Calculated properties

crystal, space group, theory, formation energy from the elements [eV per atom]
Hf₉Ta₇N₂₄, "R3̄, no. 148", r2SCAN meta-GGA, -1.6